Formula & System & Theory & Remark & net number of Rh atoms deposited per unit area per cycle at 100 °C [atoms/nm²] \\
\hline
thermal ALD of Rh on Rh(100) from Rh(CH2CHCHCH2)Cp, then O3 & doses: 10 Pa for 2 s then 100 Pa for 10 s, with 5 s purges & a mean-field microkinetic model on rev-vdW-DF2 (worse than guessing on published processes) & this model missed its lab check; the precursor already loosens a ligand as it lands; the model has no sink for the precursor's carbon, so any that stays limits growth; saturation is unsure, as dense layers rebuild the surface; no growth of Rh, with solid RhO2 favoured; that may be false, as this functional puts deposition too far uphill; not yet steady & 0.00 \\